Computed values

## Ge(100)-(2×1), with one H on each dimer atom, reaction Ge-H* + SiMe3(NMe2) → Ge-NMe2* + SiHMe3 (SiMe3(NMe2) = (dimethylamino)trimethylsilane), 1.28 nm² cell
r²SCAN+rVV10 results
r(Ge–N) for the bond formed, product structure: 1.86 Å

## amorphous phase of In-Ga-Zn-O with 4:2:3 cation stoichiometry, O atom (bonded to 2 In and 1 Zn; 2.91 Å from the defect) at an O vacancy holding two H (charge +2; as one H on metal and a hydroxyl; the missing O was bonded to 1 In, 1 Ga and 2 Zn; nearest metals Ga at 1.8 Å, Zn at 2.1 Å, In at 2.5 Å, Zn at 2.9 Å and Zn at 3.5 Å)
HSE06 on r²SCAN geometries results
remark: such values missed their lab check; a learned potential made the glass
¹⁷O QCC (C_Q): 4.98 MHz

## gas-phase reaction MoCl5 + B(OH)(OSiH3)2 → Mo(OB(OSiH3)2)Cl4 + HCl, second reactant: a molecular model of boron's hydroxyl; surface modeled: silica
ωB97M-V//ωB97X-D3(BJ) results
remark: not checked against measurements
reaction enthalpy ΔHr (298 K): -19.8 kJ mol⁻¹
reaction Gibbs free energy (T = 100 °C, p = 1 bar): -5.3 kJ mol⁻¹
reaction Gibbs free energy (T = 200 °C, p = 1 bar): -0.8 kJ mol⁻¹
reaction Gibbs free energy (T = 300 °C, p = 1 bar): 3.7 kJ mol⁻¹
reaction Gibbs free energy (T = 400 °C, p = 1 bar): 8.2 kJ mol⁻¹

## BSG (Si30B8O72, B:Si = 4:15), one H2 molecule, at one cell's bottleneck, in a ring of 8 Si, 2 B and 10 O atoms, centred 2.05 Å from the nearest atom of the undisturbed glass, closest contact H to O 2.27 Å, at the transition state
r²SCAN+rVV10 results
remark: the glass is a bond-switching model
harmonic vibrational frequency of the guest's highest mode with the glass atoms frozen: 4480 cm^-1
2nd highest harmonic eigenfrequency of the guest with the glass immobilised: 770 cm^-1
harmonic wavenumber ν̃ of the 3rd highest guest mode in a rigid glass matrix: 400 cm^-1
harmonic vibrational frequency of the guest's 4th highest mode with the glass atoms frozen: 310 cm^-1
harmonic vibrational frequency of the guest's 5th highest mode with the glass atoms frozen: 240 cm^-1

## hydroxylated monoclinic ZrO2(-111) surface (4.5 bridging OH/nm²), surface O atom (bonded to 2 H and Zr; donating an H bond to Cl; 0.9 Å above the adsorbate-free surface's top heavy atom) beside reacted HCl (split into Cl (on Zr) and H (on O)), coverage 0.75 per nm²
r²SCAN ΔSCF on r²SCAN+rVV10 geometries results
remark: its lab check passed, but had no case like this; other products may be lower
O 1s BE (vs. E_vac of the adsorbate-free surface, one-point calibration to experiment): 538.41 eV
O 1s binding energy shift relative to the substrate peak: 3.75 eV
initial-state O 1s chemical shift referenced to the substrate signal: 1.75 eV
final-state contribution to the O 1s core-level shift relative to the substrate peak: 2.00 eV

## anatase TiO2, interstitial carbon diffusion, path: the lowest for long-range travel, charge +4
HSE results
remark: not checked against measurements
barrier height for migration: 1.24 eV
ΔVm (> 0 if the migration barrier rises under compression): 1.6 Å^3
strain derivative of the migration barrier for biaxial strain in the (001) plane (tensile positive): -55 meV/%
lowest (signed) strain coefficient of the migration energy among orientations, under uniaxial tension along [100]: -33 meV/%
highest change in migration barrier per unit tensile strain over all orientations, uniaxial stress along [100]: -10 meV/%

## first transition structure for scission of the Si-O bond of Si(OH)3-OSi(OH)F2, a molecular model of SiO2, by the F⁻ ion in water, 3 further explicit waters, etchant at 1 mol/L, associative path; at this point: Si-F forms
ωB97M-V/SMD//B3LYP-D4 results
Wiberg bond index of the Si–O bond to the leaving group: 0.62
IAO partial charge of the central Si: 1.92 e
partial charge on the leaving oxygen from intrinsic atomic orbital analysis: -1.02 e
Wiberg bond order of the Si–F bond being formed: 0.19

## P on the Si site at the (103)[010] symmetric tilt grain boundary in C11b MoSi2, one solute atom per 0.99 nm²
RPBE results
remark: not checked against measurements
Rice-Wang change in cleavage work per impurity atom (negative when embrittling), impurity left in place on cleavage: -0.71 eV